Compound; Space group; Case; Functional; Remark; Result
Ca₂MgTe₂S; Immm; -; r2SCAN meta-GGA; -; "average electronic part of the relative permittivity 5.762; polarization-averaged long-wavelength refractive index 2.400"
Mn2C; I4/mcm; -; DFT (PBEsol); -; mean atomic volume 8.3 Å³ per atom
Cd₃Mg₂SeTe₄; R3m; -; PET-OMat-S (machine-learned potential); without LO-TO splitting; highest optical phonon frequency at Γ 267 cm^-1
AsP; P3̄m1; at 6 gigapascals; HSE06+D3(BJ); doubtful: the k-mesh, or the interpolation on it, may be too coarse; N(E) within ~0.2 eV of E_F 0.119 states/eV per atom